We ran r2SCAN+rVV10 on BiAuSc2O6 (Imm2) and found that its mean atomic volume is 12 Å³ per atom.